r2SCAN meta-GGA run on NbZnN (space group Pm) finished: heat of formation = -0.86 eV/atom
r2SCAN meta-GGA run on Zn5N3 (space group C2/m) finished: heat of formation = 0.00 eV/atom